crystal, case, method, remark, result
"InGaZnO4 (amorphous, low density, 4.75 g/cm³)", "O atom (bonded to 2 In and 2 Zn; 3.16 Å from the defect) at interstitial H (charge -1; as H on metal; nearest metals In at 1.9 Å, Zn at 1.9 Å, In at 2.3 Å, Ga at 3.1 Å and In at 3.3 Å)", HSE06 on r²SCAN geometries, such values missed their lab check; a learned potential made the glass; usually not the lowest form at this charge; includes a lasting rearrangement of the glass, quadrupole coupling C_Q of ¹⁷O -3.24 MHz
"amorphous mixed oxide of indium, gallium and zinc in the atomic proportions 2:1:1", "O atom (neighbours Zn at 1.86 Å (which has 3 O), In at 2.19 Å (5 O), In at 2.28 Å (5 O), In at 2.47 Å (6 O); 3.86 Å from the defect) at an O vacancy (charge 0; the missing O was bonded to 3 In and 1 Ga; nearest metals In at 1.5 Å, In at 1.9 Å, Ga at 2.4 Å, In at 2.8 Å and Zn at 3.2 Å)", HSE06 on r²SCAN geometries, such values missed their lab check; a learned potential made the glass; includes a lasting rearrangement of the glass, quadrupole coupling C_Q of ¹⁷O -2.03 MHz; field-gradient asymmetry η 0.71
amorphous In-Ga oxide (In:Ga = 1:1), "O atom (bonded to 2 In and 1 Ga; 3.29 Å from the defect) at interstitial H (charge -1; as a hydroxyl; nearest metals Ga at 2.5 Å, In at 2.6 Å, In at 2.8 Å, In at 2.9 Å and In at 3.0 Å)", DFT (r2SCAN), "such values missed their lab check; a learned potential made the glass; metals trap two of the electrons, and in HSE06 such forms are almost never as stable as charge +1; includes a lasting rearrangement of the glass", quadrupole coupling C_Q of ¹⁷O 4.46 MHz; field-gradient asymmetry η 0.30
"amorphous mixed oxide of indium, gallium and zinc in the atomic proportions 4:1:1", "O atom (bonded to 3 In and 1 Zn; 3.83 Å from the defect) at interstitial H (charge -1; as H on metal; nearest metals In at 1.7 Å, In at 2.1 Å, In at 3.1 Å, Ga at 3.2 Å and Ga at 3.4 Å)", DFT (r2SCAN), such values missed their lab check; a learned potential made the glass; usually not the lowest form at this charge, quadrupole coupling C_Q of ¹⁷O 5.05 MHz; field-gradient asymmetry η 0.39
non-crystalline Ga2O3, "O atom (bonded to 3 Ga at 1.81 to 2.05 Å), quenched sample no. 3, free of defects", DFT (r2SCAN), such values missed their lab check; a learned potential made the glass, quadrupole coupling C_Q of ¹⁷O 4.93 MHz; field-gradient asymmetry η 0.30
"amorphous mixed oxide of indium, gallium and zinc in the atomic proportions 4:2:3", "O atom (neighbours Ga at 1.92 Å (which has 4 O), Zn at 1.94 Å (4 O), Ga at 1.98 Å (5 O), In at 2.63 Å (5 O); 3.35 Å from the defect) at an O vacancy (charge 0; the missing O was bonded to 2 In and 1 Ga; nearest metals Ga at 1.4 Å, In at 1.8 Å, In at 2.3 Å, Zn at 2.7 Å and Zn at 3.4 Å)", DFT (r2SCAN), "such values missed their lab check; a learned potential made the glass; the sign means little, as η is near 1", quadrupole coupling C_Q of ¹⁷O -2.75 MHz; field-gradient asymmetry η 0.95
"amorphous mixed oxide of indium, gallium and zinc in the atomic proportions 1:3:2", "O atom (bonded to 2 In and 2 Ga; 3.72 Å from the defect) at an O vacancy holding one H (charge +1; as H on metal; the missing O was bonded to 1 In, 1 Ga and 1 Zn; nearest metals Zn at 1.7 Å, Ga at 2.0 Å, In at 2.6 Å, Ga at 3.1 Å and Ga at 3.2 Å)", DFT (r2SCAN), such values missed their lab check; a learned potential made the glass, quadrupole coupling C_Q of ¹⁷O 3.85 MHz; field-gradient asymmetry η 0.65
amorphous In-Ga-Zn oxide (In:Ga:Zn = 1:1:2), "O atom (bonded to 1 In, 1 Ga and 1 Zn; to 1 In, 1 Ga and 2 Zn without the defect; 1.77 Å from the defect) at interstitial H (charge +1; as a hydroxyl; nearest metals Ga at 2.4 Å, Zn at 2.5 Å, Zn at 2.6 Å, Zn at 2.8 Å and Ga at 2.9 Å)", LAK on r²SCAN geometries, such values missed their lab check; a learned potential made the glass, quadrupole coupling C_Q of ¹⁷O 2.93 MHz